ZnCu$_2$SiTe$_2$S$_2$ (C2, no. 5) was studied in PBEsol, with the gap widened to HSE06's, where its high-frequency dielectric constant with the band gap corrected to the HSE06 value equals 8.1 and its static dielectric constant ε$_0$ with a scissor correction to the HSE06 gap equals 10.7.
NaGe$_3$P$_3$ (Pmc2$_1$, no. 26) was studied in r²SCAN, where its B$_0$ equals 33 GPa.